Calculated properties

PBEsol (partly with r2SCAN force constants) + T-matrix predicts that a Mg dopant on a Sn site in cassiterite (SnO2) (q = -1, 1 unpaired spin) (remark: not checked against measurements; the defect's scattering is probably a little low; a charged defect's resonance can depend on the cell's size; leaves out scattering by the defect's spin or reorientation; the change in the bonds probably reaches beyond the atoms calculated; sensitive to a small gap between the defect's levels) has a lowest resonant phonon-scattering frequency, sharp or broad, from the scattering phase shifts of 2.7 THz.

HSE06 (partly with r2SCAN force constants) + T-matrix predicts that Nb on C's site in C (space group Fd-3m) (charge -1, 2 unpaired electrons) (remark: not checked against measurements; leaves out scattering by the defect's spin or reorientation; from a small supercell, whose images affect the defect strongly) has a lowest resonant phonon-scattering frequency, sharp or broad, from the scattering phase shifts of 4.9 THz.

r2SCAN + T-matrix gives a Ta dopant on an Al site in AlAs (neutral defect with 2 unpaired electrons) (remark: not checked against measurements; leaves out scattering by the defect's spin or reorientation) a lowest resonant phonon-scattering frequency, sharp or broad, from the scattering phase shifts of 1.9 THz.

r2SCAN + T-matrix predicts that a Ta interstitial defect in c-BP (defect charge of +1) (remark: not checked against measurements) has a lowest resonant phonon-scattering frequency, sharp or broad, from the scattering phase shifts of 3.5 THz.